Formula, Method, Remark, Thermodynamic threshold (T = 0 K) [eV]
dissociative ionization of gas-phase CH2ClI by electron impact to give CH2Cl⁺ + I + 2e⁻, PBE0-D3(BJ)//ωB97X-D3(BJ), -, 10.92
gas-phase dissociative ionization e⁻ + MoCp(CO) → MoCp + CO⁺ + 2 e⁻, B2GP-PLYP-D3(BJ)//ωB97X-D3(BJ), not checked against measurements; a ground state's spin is unsure; spin-contaminated, 16.54
the gas-phase ion-pair formation e⁻ + Cu(C2H4) → Cu⁻ + C2H4⁺ + e⁻, PBE0-D3(BJ)//ωB97X-D3(BJ), not checked against measurements, 9.36
gas-phase dissociative electron attachment e⁻ + CoCp(CO) → Co(CO)⁻ + Cp, PBE0-D3(BJ)//ωB97X-D3(BJ), not checked against measurements, 3.04